Calculated properties

rev-vdW-DF2 predicts that MoO2Cl adsorbed on Mo(110) (remark: this method missed its lab check on binding energies; some starts fell apart, so it may be short-lived) has a harmonic ΔG_ads at 200 °C, 10 Pa of -4.03 eV, a harmonic ΔG_ads at 300 °C, 10 Pa of -3.73 eV and a harmonic ΔG_ads at 400 °C, 10 Pa of -3.44 eV.